Computed values

* cleavage of hydrogen from surface-bound CH2CC, with CHCC and H both staying adsorbed, on NbSi2(10-12) terminated by silicon: rev-vdW-DF2 (remark: not checked against measurements; the surface itself rearranges) reaction energy relative to isolated adsorbed species, without coadsorbate interactions -0.15 eV
* the reaction SiCl2* → SiCl* + Cl* on Mo(111): r2SCAN+rVV10//rev-vdW-DF2 (remark: not checked against measurements) reaction energy relative to isolated adsorbed species, without coadsorbate interactions -1.48 eV
* Al(CH3CH(CH2)CH3)2(Me-amd)* → Al(CH3CH(CH2)CH3)2* + Me-amd* on the Al/Ni-terminated NiAl(110) surface, Me-amd: N,N'-dimethylacetamidinate: r2SCAN+rVV10//rev-vdW-DF2 (remark: this method puts whole depositions too far uphill) reaction energy relative to isolated adsorbed species, without coadsorbate interactions -0.05 eV
* surface decomposition of AlH2I* to AlHI* + H* on the Al termination of θ-CuAl2(001): r2SCAN+rVV10//rev-vdW-DF2 (remark: this method puts whole depositions too far uphill) reaction energy relative to isolated adsorbed species, without coadsorbate interactions 0.27 eV